{"formula": "Ge(100)-(2×1), with one H on each dimer atom", "case": "etch step (*Ge)2(*GeH)Ge(OH) + H2O(g) + NH3(g) → (*Ge)2Ge(OH)2 + *GeH2 + NH3(g) (H2O breaking the Ge-Ge dimer bond, with NH3 as the proton's relay), 1.28 nm² cell", "xc": "r²SCAN+rVV10", "zero-point correction to the co-adsorption energy of both molecules before reaction [eV]": 0.16}
{"formula": "β-Si3N4(0001) slab capped with 6.0 NH2/nm² and 6.0 NH/nm²", "case": "etch step (*N)2(*NH)SiF + HCl(g) + NH3(g) → (*N)2SiClF···*NH2 + NH3(g) (HCl adding across the Si-N back bond (to *NH), with NH3 as the proton's relay), in-plane cell area of 1.50 nm²", "xc": "r²SCAN+rVV10", "remark": "a proton is already shared or passed in the adsorbed state", "zero-point correction to the co-adsorption energy of both molecules before reaction [eV]": 0.25}